| crystal | space group | theory | result |
|---|---|---|---|
| SrZn2(AsO4)2 | P21/c | r2SCAN | elastic stiffness C11 94.3 GPa; elastic stiffness C12 50.5 GPa; elastic stiffness C13 55.7 GPa; elastic stiffness C22 104 GPa; elastic stiffness C23 45.7 GPa; elastic stiffness C33 72.2 GPa |
| KU2O6 | F-43m | HSE06 | calculated band-gap energy 3.00 eV |
| trigonal Ac1 Al1 Np1 O6 | No. 149 | r²SCAN+U | Np atomic magnetic moment μ(Np) 1.06 μB; O atomic magnetic moment μ(O) -0.05 μB |
| rhombohedral In4 Mg1 Te8 Y3 | No. 166 | r²SCAN+rVV10 | Te 5p orbital occupancy per atom 4.6; Te 5p-band center vs. E<sub>F</sub> (occupied states) -2.54 eV |